Formula  Space group  System  Functional  Remark  Result
CaZn2AlSi  I-4m2  -  r2SCAN meta-GGA  -  V/N 18.1 Å³ per atom
Sr5Al6  P-6m2  neutral Sr vacancy (5-fold site), 33-atom cell, Al-rich  DFT (PBEsol)  -  defect formation enthalpy ΔHf 1.77 eV
SnPtO4  #10  V_Sn^{0}, pure-element reservoirs, 24-atom supercell  SevenNet-0 (machine-learned potential)  doubtful  defect formation enthalpy ΔHf 7.69 eV
InGa3Se4  #25  Ga_In^{0}, 32-atom host supercell  rVV10  -  average outward displacement of the defect's nearest neighbors -0.134 Å; maximum change in position of a host atom 0.179 Å
Y5Ir4Ni  P4/mmm  (110) surface, 4.7 Å film  BLYP  -  workfunction 2.39 eV
ReAl12  Im-3  (001) surface, 3.7 Å film  HSE06 hybrid DFT  -  theoretical bandgap energy 0.00 eV
Ni8AgCu4Sn3  Pmmm  Ga substituting for Ni (next to 2 Ag, 4 Cu, 4 Ni and 2 Sn), 1 in 16  AM05  doubtful: it includes the strain energy of another functional's geometry  ΔE_sub 0.07 eV
Pt3AgCu8  #47  Cd_Cu (site 4 of 5), 1 in every 32 substituted  optPBE-vdW  -  near-Fermi-level density of states (DOS, window half-width ≈ 0.4 eV) 0.402 states/eV per atom
antifluorite Mg2C  -  Rh_Mg, doped with 6.25% rhodium  r2SCAN meta-GGA  -  theoretical energy separation between the highest filled and lowest empty states 0.000 eV
Y2PtGa2  #12  (010) surface plane, 8.5 Å thin film  r2SCAN meta-GGA  doubtful: the cells may differ in a second way, such as a distortion that only some of them made, so their differences needn't come from the stated change  vertical distance between the film's topmost and bottommost nuclei 6.860 Å; smallest interatomic separation 2.448 Å
CuIn2Se3Cl  Cm  (010) surface, 6.1 Å film  HSE06 hybrid DFT  -  theoretical minimum vertical band gap 1.884 eV
KLi2Sb  #59  -  DFT-LDA  -  conduction-band effective mass 0.29 m0
Mg2SnGe2O8  C2/m  -  r2SCAN meta-GGA  -  conduction-band effective mass 0.33 m0
Mg3CdS3Se  #47  -  r2SCAN meta-GGA  -  density 3.938 g/cm3; mean nearest-neighbor separation 2.639 Å; lattice parameter a 3.770 Å; unit-cell parameter b 5.344 Å; c-axis lattice parameter 7.544 Å; mean bond length at the Cd site for 6-fold coordination 2.696 Å
Pt3In2  #194  Bi_Pt, 1 in every 24 substituted  SevenNet-l3i5 (machine-learned potential)  -  ΔE_sub 1.62 eV
Ta2WCu  P4/mmm  -  EAM (force field)  doubtful: it relaxed to a cell whose proportions differ from the given one's by over 8%  lowest optical phonon frequency at Γ (imaginary shown as negative) 106.1 cm-1
SmRh2Si2  Fmmm  -  PBEsol+SOC  -  theoretical bandgap energy 0.00 eV
Ti3Se4  #176  Ga_Ti, doped with 16.7% gallium  MS1  -  near-Fermi-level density of states (DOS, window half-width ≈ 0.4 eV) 0.565 states/eV per atom
BaAg3Te3  #148  -  DFT (PBEsol)  -  near-Fermi-level density of states (DOS, window half-width ≈ 0.4 eV) 0.563 states/eV per atom
Sr2Zr2Sb2OF2  #139  -  HSE06 hybrid DFT  -  theoretical bandgap energy 0.00 eV
CaMg6Cu6  #12  -  r2SCAN meta-GGA  -  near-Fermi-level density of states (DOS, window half-width ≈ 0.4 eV) 0.394 states/eV per atom
Mn3Au4  I4/mmm  (110) surface, 4.7 Å film  r2SCAN meta-GGA  not the ground state  surface energy σ 0.94 J/m2
Sc12FeAl3  P4/mmm  neutral Fe-on-Sc antisite (site 2 of 5), 32-atom cell  DFT (PBEsol)  doubtful  total spin moment ms of the cell 3.814 μB
ZrCoGa2  Cmcm  (010) surface, 9.4 Å film  HSE06 hybrid DFT  -  near-Fermi-level density of states (DOS, window half-width ≈ 0.2 eV) 0.517 states/eV per atom
NiCo2O4  #141  Au_Ni, 1 in every 4 substituted  vdW-DF  -  near-Fermi-level density of states (DOS, window half-width ≈ 0.4 eV) 0.595 states/eV per atom; spin polarization around the Fermi energy -50.06 %; total spin moment ms of the cell 6.959 μB; maximum local spin moment 1.361 μB
Hf5Pd3  #123  (110) surface plane, 6.9 Å thin film  HSE06 hybrid DFT  -  theoretical bandgap energy 0.00 eV
Li8O2BrCl3  #38  -  PBEsol+D3  -  excess enthalpy over a mechanical mixture of I4/mmm Li4OBr2 and I4/mmm Li4OCl2 4.201 meV/atom
Ta2MoSe4Te2  P3m1  -  v2-sregTM  -  near-Fermi-level density of states (DOS, window half-width ≈ 0.4 eV) 0.595 states/eV per atom
SnSi  #8  -  r2SCAN meta-GGA  -  density 4.527 g/cm3; mean nearest-neighbor separation 2.504 Å; lattice parameter a 22.04 Å; unit-cell parameter b 4.200 Å; c-axis lattice parameter 6.036 Å; angle between the a and c axes of the conventional cell 105.5 deg
LaIrSiN  P4/nmm  Sb substituting for Si, 1 in 8  DFT (PBEsol)  -  near-Fermi-level density of states (DOS, window half-width ≈ 0.4 eV) 0.329 states/eV per atom
CdSn2As2  #166  -  TPSS  -  near-Fermi-level density of states (DOS, window half-width ≈ 0.4 eV) 0.298 states/eV per atom
YRu2CP  Cmcm  (100) surface, 7.5 Å film  r2SCAN meta-GGA  -  near-Fermi-level density of states (DOS, window half-width ≈ 0.2 eV) 0.661 states/eV per atom